Computed values

AgInSe2 (R-3m), Bi substituting for Se, 1 in 26 by PET-OMAD-S (machine-learned potential) => ΔE_sub 1.35 eV
rhombohedral KScSeTe (No. 160), neutral Vac_Te center, supercell size: 28 atoms by rSCAN (remark: doubtful: the moment doesn't fit the electron count, so bands are partly filled on this k-mesh) => total magnetic moment per cell 1.716 Bohr magnetons, largest local spin magnetic moment μ_spin 0.178 Bohr magnetons
monoclinic Na2HSI (No. 11), neutral Vac_I center, relative to the pure elements, supercell of 40 atoms by GGA-PBEsol => ΔEf 3.61 eV
(010)-oriented orthorhombic YPtAg surface (No. 63), t_film = 9.5 Å by BEEF-vdW => density of states within about 0.2 eV of the Fermi energy 0.470 states/eV per atom